formula; symmetry; system; theory; remark; surface formation energy [J m⁻²]
Tl2As2TiS6; P-3; (10-10) surface, 17.2 Å film; PW91; doubtful: it includes the strain energy of another functional's geometry; 0.29
(010) MnP-type palladium monogermanide surface; Pnma; d_slab = 3.5 Å; PET-MAD-S 1.6 (machine-learned potential); -; 0.92
(11-20) WC-type niobium nitride surface; -; d_slab = 14.8 Å; DFT (PBE); -; 2.84
ZrGaH3; Cmcm; (001) surface, 10.9 Å film; DFT (LDA); doubtful: it includes the strain energy of another functional's geometry; 0.85
(110) B11 ZrAg surface; -; d_slab = 7.3 Å; PET-MAD-S 1.6 (machine-learned potential); -; 1.70
(10-10) hexagonal cadmium telluride surface; -; d_slab = 4.0 Å; PET-OMat-S (machine-learned potential); -; 0.16
Fe5Ni; Cmmm; (100) surface, 4.0 Å film; MACE-MPA-0 (machine-learned potential); -; 2.10
(11-20) HfNbCN surface; R3m; d_slab = 9.6 Å; MACE-MPA-0 (machine-learned potential); -; 2.51
Pb2SeS; P4/mmm; (110) surface, 12.2 Å film; DFT (PBEsol); doubtful: it includes the strain energy of another functional's geometry; 0.22
(100) CaAgNiP2 surface; I-4m2; d_slab = 8.1 Å; MACE-MPA-0 (machine-learned potential); -; 0.75
(11-20) MoIr surface; P-6m2; d_slab = 8.2 Å; DFT (LDA); -; 3.51
LuOs2Si2; I4/mmm; (100) surface, 8.2 Å film; DFT (PBE); doubtful: it includes the strain energy of another functional's geometry; 2.38